Al(CH₃)F₂(a) → Al(CH₃)F(a) + F(a) on the Ru(0001) facet
functional: rev-vdW-DF2
aluminum-fluorine distance in the activated complex (bond being broken): 2.86 Å
TS imaginary mode frequency with a frozen slab (absolute value): 71 cm-1
net Bader charge of the adsorbate at the transition state: -0.10 e
ZPE difference between transition state and initial state: -0.04 eV

Cu₄KSb₂ (R3̄m, no. 166), r2SCAN structure
functional: DFT-HSE06
product of bulk resistivity and electron mean free path for current along a, with constant mean free path: 15.9 ×10⁻¹⁶ Ω m²
ρ₀λ product along c (constant mean free path approximation): 5920 ×10⁻¹⁶ Ω m²
ratio λ/⟨σ⟩ of mean free path to direction-averaged conductivity (constant λ): 23.9 ×10⁻¹⁶ Ω m²

zinc-blende InP
functional: DFT-PBEsol
direction-independent on-site spring constant k of indium: 8.9 eV/Å²

vacancy-compensated Yb-doped Hf₀.₅Zr₀.₅O₂ (monoclinic, P21/c) with 18.8% Yb on cation sites and 4.69% vacancies on O sites, stress-free, one quasi-random Hf13Zr13Yb6O61 cell
functional: DFT (LDA)
remark: not checked against measurements
mean high-frequency relative permittivity: 4.89

unimolecular decomposition of CHF=CH to C₂H₂ + F in the gas phase, parent molecule: 2-fluorovinyl radical
functional: r2SCAN-D4//ωB97X-D3(BJ)
remark: not checked against measurements
bond dissociation energy (BDE) at 0 K: 2.30 eV

bare molybdenum(110), reaction [C6H5N]H* + SiH2(NEt2)2 → [C6H5N]SiH2(NEt2)* + HNEt2 (SiH2(NEt2)2 = bis(diethylamino)silane) at a full inhibitor layer of aniline (bound by aniline → C6H6N* + ½ H2; 2.6 per nm²), 1.54 nm² cell
functional: optB88-vdW//r2SCAN+rVV10
remark: not checked against measurements; an unconfirmed saddle
apparent barrier (transition state vs. separated reactants): 0.70 eV
barrier height measured from the adsorbed state: 1.62 eV

interstitial carbon near the interfaces of SiO₂ on the polar basal faces of 4H-SiC, 4.2 Å into the 4H-SiC from interface 1, the Si face, (0001), of 4H-SiC against SiO2, bonded to 1 C + 2 Si at charge +2, bonded to 1 C + 3 Si at charge -2
functional: DFT-HSE06
remark: one site in one model
spin-only total magnetic moment of the supercell, charge state +1: 1 μB
d(C–C), shortest bond of the C atom, q = +1: 1.307 Å
IAO charge on the carbon atom (q = +1): -0.53 e
peak single-atom spin from Hirshfeld population analysis, on C, in the +1 charge state: 0.46 μB

perovskite BaTiO3, (001) film at 0% biaxial strain, space group R3m, pseudocubic axes a ≤ b
functional: DFT-PBEsol
remark: not checked against measurements
length of lattice vector a: 3.990 Å
cell parameter along the b axis: 3.990 Å
lattice parameter c: 3.991 Å
cell volume per formula unit: 63.53 Å³
mean interoctahedral B–X–B bond angle: 172.5 °
maximum absolute deviation of the lattice angles α, β, γ from 90°: 0.1 °

exchange reaction MoO₂F₂(g) + AlH(CH₃)₂(g) → MoH(O)₂F(g) + Al(CH₃)₂F(g)
functional: CCSD(T)//ωB97X-D3(BJ)
remark: not checked against measurements; its basis overbinds saddles with such heavy atoms, so the barrier is probably too low
ΔH_TS (298 K, singlet, step 2 of 2, vs. separated reactants): -122.9 kJ/mol

H-covered Si(001)-2×1 with unrebonded SB steps, reaction SiH4(g) + H* → SiH3* + H2(g) (exchange with a surface group; the molecule's Si atom gives one of its own H atoms to the leaving group, and takes the surface's) at a surface Si atom at a step's edge, 4.73 nm² cell
functional: ωB97M-V//r2SCAN+rVV10 with a CCSD(T) cluster correction
remark: not checked against measurements; a lower path may exist
ΔE‡ (from the adsorbed state): 2.54 eV
apparent activation energy (TS relative to the separated reactants): 2.30 eV
activation energy of the reverse reaction starting from the adsorbed products: 2.35 eV
effective energy barrier including the desorption step (largest climb from any state to any later state): 2.54 eV

bare copper(111), reaction tBuCOOH → O2CtBu* + H* (by O-H scission; tBuCOOH = pivalic acid), 0.88 nm² cell, gas at 10 Pa
functional: transition-state theory on optB88-vdW//r2SCAN+rVV10
remark: r2SCAN+rVV10 missed its lab check on sticking probabilities
Arrhenius activation energy for reaction from the adsorbed state (250 °C): 0.57 eV
log10 of the surface reaction rate constant relative to the adsorbed state, k in s⁻¹, T = 250 °C: 7.4
decadic logarithm of the reverse reaction rate constant, k in s⁻¹, at 250 °C: 4.3
log10 γ (γ = reaction probability per collision) at 250 °C: -3.5

gas-phase dissociation InCl2(NHtBu)⁺ → InCl(NHtBu)⁺ + Cl
functional: ωB97M-V//ωB97X-D3(BJ)
remark: not checked against measurements; the ion is at best metastable
0 K dissociation energy: 2.51 eV

SiF₄ + SiH₃N(CH₃)₂ → SiF₃N(CH₃)₂ + SiH₃F TS (ligand exchange, gas phase), singlet path
functional: ωB97X-D3(BJ)
length of the Si-F bond being cleaved: 1.98 Å
MBO of the breaking Si–F bond: 0.46
length of the Si-N bond being cleaved: 2.01 Å
MBO of the breaking Si–N bond: 0.60
forming Si–N bond length: 1.79 Å
forming-bond Si-N Mayer BO: 0.88

an intermediate of the gas-phase addition MoO2Br2 + HCHO → Mo(HCOO)(OH)Br2, singlet, whose only reacting bonds are the old H-C and the new C-O
functional: ωB97X-D3(BJ)
molar entropy at 298 K and 1 bar referenced to the isolated reactants: -169.3 J/(mol K)
d(Mo–O) of the additional bond between the reactants: 1.96 Å
order of the additional molybdenum-oxygen bond between the two reacting species from Mayer analysis: 0.91
Hirshfeld partial charge summed over the first reactant's atoms: 0.10 e

amorphous Si2N2O with 1.7 NH2, 3.4 OH and 3.4 NH per nm², reaction O-H* + SiH3Me → O-SiH2Me* + H2 (SiH3Me = methylsilane), 1.18 nm² cell
functional: rev-vdW-DF2//r2SCAN+rVV10
remark: r2SCAN+rVV10 missed its lab check on barriers; its edge-sharing tetrahedra may be unusually reactive; one patch of a glass that a learned potential made; the slab has a lower form
barrier height measured from the adsorbed state: 1.33 eV
apparent barrier (transition state vs. separated reactants): 0.98 eV

gaseous C7F7 (SMILES F[C](F)c1c(F)c(F)c(F)c(F)c1F)
functional: ωB97M-V//ωB97X-D3(BJ)
remark: not checked against measurements
ionization energy (adiabatic): 7.50 eV